Calculated properties

Ca2CrN3 in P-1, Na substituting for Ca (site 1 of 2), 1 in 12 by r²SCAN -> total magnetization of the cell 1 μB, largest local spin magnetic moment μ_spin 0.408 μB
rhombohedral palladium monotelluride in R-3m, point defect Se(Te), 1 in every 14 substituted by PET-MAD-S 1.6 (machine-learned potential) (remark: doubtful: it includes the strain energy of another functional's geometry) -> energy of substitution 0.2 eV
triclinic CaCu2Sb2O4Se2 in P-1 by r2SCAN+D3(BJ) -> lattice constant a 3.727 Å, cell length b 3.727 Å, c lattice constant 13.04 Å
orthorhombic Ag-Cu-Ni-Sn compound AgCuNiSn in Ama2, (010) face, 8.9 Å thick layer by vdW-DF-cx (remark: doubtful: it includes the strain energy of another functional's geometry) -> surface energy γ 1.1 J m-2
tetragonal In2GeTe in I-42d, (110) face, 9.0 Å thick layer by HISS -> calculated lowest direct bandgap 1.538 eV
NiCu2Sn4 in C2/m by vdW-DF2 -> density of states within about 0.2 eV of the Fermi energy 0.357 states/eV per atom
WMoS4, sheet by SCAN+rVV10 -> E_vac − E_VBM 6.1 eV
cubic barium ytterbium rhenium oxide (Ba2YbReO6) in Fm-3m by v2-sregTM -> density of states within about 0.4 eV of the Fermi energy 0.523 states/eV per atom
tetragonal silver tin antimonide (Ag6SnSb) in P4/mmm, point defect Mg(Sn), 1 in every 4 substituted by r2SCAN+SOC (remark: doubtful) -> density of states within about 0.4 eV of the Fermi energy 0.288 states/eV per atom
monoclinic Sr2Na4SeS3 in Cm by r²SCAN -> energy of mixing ΔE_mix (reference states: SrNa2S2 and SrNa2Se2, both in space group P-3m1) 4.123 meV per atom
YCuOSe in P4/nmm, (100) surface, 9.6 Å film by r²SCAN -> conduction band minimum below the vacuum level 2.5 eV
HfCr2 in Fd-3m by r²SCAN -> density of states within about 0.4 eV of the Fermi energy 0.644 states/eV per atom
rhombohedral lanthanum bismuth telluride (La2BiTe) in R-3m, point defect Br(Te), 1 in every 7 substituted by r2SCAN+SOC -> density of states within about 0.4 eV of the Fermi energy 0.507 states/eV per atom
monoclinic rubidium chromium iodide (RbCrI3) in C2/m, (100) face, 20.4 Å thick layer by r²SCAN -> surface energy γ 0.1 J m-2
Zr3TiTe8 in C2/m, neutral Te vacancy (site 4 of 4), 24-atom cell by DFT-LDA -> density of states within about 0.4 eV of the Fermi energy 0.536 states/eV per atom
tetragonal Mg-Ti-Ni compound Mg3TiNi4 in P4/mmm, point defect Ag(Ni) (9-fold site), 1 in every 16 substituted by r2SCAN-L -> density of states within about 0.4 eV of the Fermi energy 0.627 states/eV per atom
rhombohedral Ag6AsPS6 in R3 by r²SCAN -> crystal density 5.239 g/cm3, mean distance to the closest neighbouring atom 2.308 Å, lattice constant a 10.59 Å, c lattice constant 9.251 Å, avg. distance from As to its 3 NNs 2.283 Å, avg. distance from P to its 3 NNs 2.145 Å
triclinic molybdenum tungsten osmium telluride (Mo3WOs2Te8) in P1 by HSE -> average electron effective mass 0.77 m₀
K2NiF4-type dicalcium silicate, (001) face, 17.4 Å thick layer by r²SCAN -> E_vac − E_VBM 4.1 eV
wolframite-type scandium tantalate, point defect Ni(Sc), 1 in every 8 substituted by r²SCAN -> total magnetization of the cell 3 μB, largest local spin magnetic moment μ_spin 2.028 μB
monoclinic nickel germanide (Ni3Ge4) in C2/m by DFT-LDA (remark: doubtful: it includes the strain energy of another functional's geometry) -> enthalpy of formation -0.2 eV per atom
rhombohedral Mg-Au-Zn compound Mg4AuZn3 in R-3m by BEEF-vdW -> density of states within about 0.2 eV of the Fermi energy 0.299 states/eV per atom
orthorhombic Ba-Mg-Au compound BaMg2Au in Cmcm by r2SCAN+SOC -> density of states within about 0.2 eV of the Fermi energy 0.535 states/eV per atom
InSb3S2Te4 in P1, sheet, 2 layers by rVV10 -> E_vac − E_VBM 5.4 eV